DFT results

Within r2SCAN+rVV10, monoclinic HfAgF7 in P21 is found to have a magnetic moment of 0.00 μB per atom.
cubic Zn3O2F2 in F-43m was studied in HSE06, where its magnetic moment equals 0.00 μB per atom.